First-principles data

HSE06+D3 gives C16H4F6P2S2 [P-1] an electron effective mass of 3.29 m_e.
DFT (r2SCAN) gives In₃Al₃As₄Bi₂ [Cm] (on the lattice of In3Al3As4Sb2) a computed band gap of 0.00 eV.
hybrid DFT (HSE06) gives ruthenium phosphide (RuP₄) [C222₁] (on the lattice of FeP4) a computed smallest direct gap of 1.936 eV and a hole mass (harmonic mean over directions) of 0.327 m_e. In the lab, unstrained RuP4 (r, CdP4 type, P21/c) shows a band gap of 0.38 eV (powder, 300 to 500 K, thermal gap, twice the resistivity activation energy, resistivity vs temperature).
WC predicts that strontium magnesium copper arsenide (Sr₃Mg₂Cu₂As₄) [P3̄m1] has an electron effective mass of 0.58 m_e.
MACE-MPA-0 (machine-learned potential) gives hafnium titanium nitride (HfTi₂N) [Cmc2₁] a formation energy of -0.97 eV/atom.
DD-RSH-CAM gives MgLi₂Cl₂Br₂ [Cmmm] a computed band gap of 7.78 eV.
DFT (PBEsol) gives wurtzite ZnSe [P6₃mc] (-0.75% uniaxial strain along [1-100]) a hole mass (harmonic mean over directions) of 0.277 m_e, an energy relative to the unstrained cell of 0.305 meV/atom and a uniaxial stress, positive in tension of -0.581 GPa. As measured, unstrained ZnSe (F-43m) has a hole mass of 0.6 m_e (density-of-states).
PET-MAD-S 1.6 (machine-learned potential) gives BaSbTe₂F [P4/mmm] a lowest optical phonon at the zone centre (negative if imaginary) of -85.98 cm⁻¹.
DFT-LDA gives CoNi₂Ga intermetallic [P4/mmm] a volume of 10.7 Å³/atom.
DFT (PBEsol) gives URhIn intermetallic [P6̄2m] (+0.5% biaxial strain in the (0001) plane) a magnetic moment of 0.61 μB/atom.
hybrid DFT (HSE06) gives LiAg₂ intermetallic [Fd3̄m] a density of states within about 0.2 eV of the Fermi level of 0.270 states/eV per atom.
hybrid DFT (HSE06) gives ZrCu2Sb [P63/mmc] a computed band gap of 0.00 eV.